Relaxed structures from a DFT study of atomic Ni adsorbed on Al/Ni-terminated NiAl(110) precovered with 4.3 Al(CH3) per nm²

They can include metastable forms and reference structures, such as a clean host or a free molecule. Learned potentials proposed many of the starting structures, and made any amorphous part.

A slab (Al36C4H12Ni33), relaxed in rev-vdW-DF2 with the first 32 atoms held:
85
Lattice="9.9787 0 0 -3.3262 9.408 0 0 0 25" pbc="T T F"
Ni 0 0 6
Al 2.495 0 6
Ni 4.989 0 6
Al 7.484 0 6
Al -0.832 2.352 6
Ni 1.663 2.352 6
Al 4.158 2.352 6
Ni 6.652 2.352 6
Ni -1.663 4.704 6
Al 0.832 4.704 6
Ni 3.326 4.704 6
Al 5.821 4.704 6
Al -2.495 7.056 6
Ni 0 7.056 6
Al 2.495 7.056 6
Ni 4.989 7.056 6
Al 0.832 1.176 8.037
Ni 3.326 1.176 8.037
Al 5.821 1.176 8.037
Ni 8.316 1.176 8.037
Ni 0 3.528 8.037
Al 2.495 3.528 8.037
Ni 4.989 3.528 8.037
Al 7.484 3.528 8.037
Al -0.832 5.88 8.037
Ni 1.663 5.88 8.037
Al 4.158 5.88 8.037
Ni 6.653 5.88 8.037
Ni -1.663 8.232 8.037
Al 0.832 8.232 8.037
Ni 3.326 8.232 8.037
Al 5.821 8.232 8.037
Ni 6.652 2.352 10.046
Ni 3.333 4.713 10.029
Al 5.826 4.712 10.049
Al 7.478 7.049 10.048
Ni 0 7.056 10.046
Al 2.5 7.063 10.048
Al 4.153 9.401 10.049
Ni 6.646 9.399 10.029
Al 2.515 0.009 10.068
Ni 4.985 0.003 10.079
Al 4.156 2.33 10.068
Al -0.83 2.374 10.068
Ni 1.663 2.352 10.068
Ni -1.659 4.701 10.079
Al 0.811 4.695 10.067
Ni 4.989 7.056 10.05
Al 0.785 1.111 12.018
Ni 8.286 1.189 11.997
Ni 5.019 3.516 11.997
Al 2.541 3.594 12.018
Ni 1.642 5.904 11.996
Ni 6.632 5.895 11.991
Ni -1.642 8.208 11.996
Ni 3.347 8.217 11.991
Ni 3.384 1.134 12.178
Al 5.863 1.158 12.179
Al 7.442 3.546 12.179
Ni -0.058 3.57 12.177
Al -0.862 5.914 12.179
Al 4.151 5.87 12.175
Al 0.862 8.198 12.179
Al 5.828 8.242 12.176
Ni 1.663 2.352 13.773
Al 9.239 2.07 14.063
Al 4.066 2.636 14.063
Al 1.132 4.715 14.062
Al -1.132 9.397 14.063
C 8.518 1.967 15.895
C 4.784 2.744 15.895
C 0.998 5.435 15.893
H 1.387 6.463 15.949
C -0.998 8.677 15.893
H 7.919 1.053 16.029
H 5.384 3.658 16.027
H -1.388 7.651 15.95
H 5.431 1.88 16.113
H 7.871 2.831 16.108
H -0.052 5.449 16.227
H 0.052 8.663 16.227
H -0.646 1.96 16.635
H 3.969 2.754 16.635
H 1.567 4.808 16.596
H -1.565 9.306 16.597

A slab (Al36C4H12Ni33), relaxed in rev-vdW-DF2 with the first 32 atoms held:
85
Lattice="9.9787 0 0 -3.3262 9.408 0 0 0 25" pbc="T T F"
Ni 0 0 6
Al 2.495 0 6
Ni 4.989 0 6
Al 7.484 0 6
Al -0.832 2.352 6
Ni 1.663 2.352 6
Al 4.158 2.352 6
Ni 6.652 2.352 6
Ni -1.663 4.704 6
Al 0.832 4.704 6
Ni 3.326 4.704 6
Al 5.821 4.704 6
Al -2.495 7.056 6
Ni 0 7.056 6
Al 2.495 7.056 6
Ni 4.989 7.056 6
Al 0.832 1.176 8.037
Ni 3.326 1.176 8.037
Al 5.821 1.176 8.037
Ni 8.316 1.176 8.037
Ni 0 3.528 8.037
Al 2.495 3.528 8.037
Ni 4.989 3.528 8.037
Al 7.484 3.528 8.037
Al -0.832 5.88 8.037
Ni 1.663 5.88 8.037
Al 4.158 5.88 8.037
Ni 6.653 5.88 8.037
Ni -1.663 8.232 8.037
Al 0.832 8.232 8.037
Ni 3.326 8.232 8.037
Al 5.821 8.232 8.037
Ni 6.647 2.343 10.05
Ni 3.333 4.714 10.048
Al -2.491 7.044 10.038
Al 4.152 9.399 10.048
Ni 6.638 9.393 10.034
Al 2.507 0.012 10.066
Al 4.148 2.336 10.07
Al -0.83 2.364 10.064
Ni 1.668 2.359 10.082
Ni -1.648 4.693 10.075
Al 0.823 4.705 10.085
Al 5.834 4.702 10.052
Ni 0.009 7.059 10.061
Al 2.502 7.062 10.051
Ni 4.991 7.057 10.052
Ni 1.665 9.406 10.08
Al 0.782 1.095 12.028
Ni 8.287 1.175 12.001
Ni 5.003 3.492 12.016
Ni 6.697 5.891 11.98
Ni 1.687 5.961 12.048
Ni -1.667 8.191 12.001
Ni -0.045 3.515 12.122
Al 2.48 3.656 12.088
Al 4.248 5.836 12.122
Ni 3.36 8.203 12.056
Al 0.804 8.257 12.125
Al 5.861 1.141 12.174
Ni 3.368 1.185 12.169
Al 7.444 3.538 12.159
Al -0.81 5.882 12.198
Al 5.832 8.221 12.199
Ni 1.624 2.312 13.784
Al 2.526 7.089 13.968
Al 9.196 2.143 14.059
Al 4.085 2.57 14.055
Al -1.094 9.384 14.057
H -0.859 7.526 15.844
C 8.429 2.046 15.874
C 4.67 2.754 15.93
C 2.635 7.032 15.923
C -0.923 8.625 15.873
H 7.835 1.125 15.988
H 7.766 2.903 16.069
H 5.306 3.643 16.056
H 5.253 1.874 16.245
H 3.457 6.368 16.237
H 2.831 8.033 16.339
H 1.702 6.653 16.366
H -0.028 9.014 16.384
H -1.799 8.899 16.482
H 9.218 2.043 16.642
H 3.806 2.845 16.606
